DFT results

L12 NiPt3 (Pm-3m, cubic) was studied in LDA, where its D(E) averaged from about 0.4 eV below to about 0.4 eV above EF equals 1.579 states/eV per atom, its spin polarization near the Fermi level equals -20.39 % and its largest on-site spin moment equals 0.538 μ_B. Within PBEsol, tetragonal MgO2Zn (I41/amd, tetragonal) is found to have a V/N of 9.5 Å3/atom. Tl3TeI (C2/m) was studied in LDA (remark: without LO-TO splitting), where its highest phonon wavenumber at q = 0 (without LO–TO splitting) equals 109 1/cm. Within r2SCAN+SOC, hexagonal N5Ta4V (P-6m2, hexagonal) is found to have a D(E) averaged from about 0.2 eV below to about 0.2 eV above EF of 0.041 states/eV per atom. tetragonal CdLaY2 (P4/mmm, tetragonal) (at the lattice parameters of LaY2In) was studied in PBEsol, where its D(E) averaged from about 0.2 eV below to about 0.2 eV above EF equals 1.398 states/eV per atom, its average Fermi velocity equals 2.477 10⁵ m/s, its directionally averaged bare plasma frequency equals 3.608 eV, its unscreened plasma energy in the basal plane equals 3.706 eV, its unscreened plasma frequency along c equals 3.402 eV and its directionally averaged resistivity–mean free path product equals 13.13 10⁻¹⁶ Ω m². Within r2SCAN, hexagonal Cd5Mg (P-62m, hexagonal) is found to have a D(E) averaged from about 0.2 eV below to about 0.2 eV above EF of 0.243 states/eV per atom, a directionally averaged bare plasma frequency of 6.630 eV, an unscreened plasma energy in the basal plane of 5.843 eV, an unscreened plasma frequency along c of 7.975 eV, a directionally averaged resistivity–mean free path product of 14.14 10⁻¹⁶ Ω m² and an ab-plane ρ × λ of 16.99 10⁻¹⁶ Ω m². monoclinic Al3As2Cd3SbSe3 (Cm, monoclinic) was studied in AM05, where its directional harmonic mean hole mass ⟨1/mh*⟩⁻¹ equals 0.200 m_e. Within HSE06, Be4ZrTi (Immm) (+1% biaxial strain in the (001) plane, other dimensions held) is found to have a computed band gap of 0.00 eV.